- HF-mediated cleavage, with H₃PO₄, of the Si–O bond in the SiO_xN_y cluster Si(NH₂)₂(OH)–OSiH₃ in aqueous solution, associative alternative to the most favorable pathway found, 1 M etchant as a preformed complex, 3 added explicit waters: ωB97M-V/SMD//B3LYP-D4 (remark: this method missed its lab check) ΔG‡ at 25 °C (maximum rise in G from the reactants or any prior minimum) 62.1 kJ/mol
- hydrolysis of the Si–N bond in the silicon nitride cluster model SiF₃-N(SiH₃)₂ by water in aqueous solution, alt. to lowest path found, associative mechanism, pure H₂O, 4 additional explicit H₂O: ωB97M-V/SMD//B3LYP-D4 (remark: this method missed its lab check; ωB97M-V's Si-N barriers are far below those from measured etch rates) ΔG‡ at 25 °C (maximum rise in G from the reactants or any prior minimum) 33.5 kJ/mol
- the aqueous cleavage of the Si-H bond of Si-H at a corner of a ten-atom cage cut from silicon and capped with H, as on a (111) face (a cluster model of silicon) by HF2⁻ with NH4⁺, 3 further explicit waters, etchant at 1 mol/L, its parts already together, an alternative to the lowest path found, associative path: ωB97M-V/SMD//B3LYP-D4 (remark: this method missed its lab check) ΔG‡ at 25 °C (maximum rise in G from the reactants or any prior minimum) 126.8 kJ/mol
- neutral Ge–Si bond hydrolysis in Ge(OH)F₂–SiH₃ (SiGe cluster model) in water, alt. to lowest path found, associative mechanism, pure H₂O, 3 additional explicit H₂O: LC-ωPBE-D3(BJ)/SMD//B3LYP-D4 (remark: this method missed its lab check; rough, as a constrained structure stands in for a saddle; ωB97M-V's barriers for Ge and SiGe are far above those from measured etch rates) ΔG‡ at 25 °C (maximum rise in G from the reactants or any prior minimum) 203.3 kJ/mol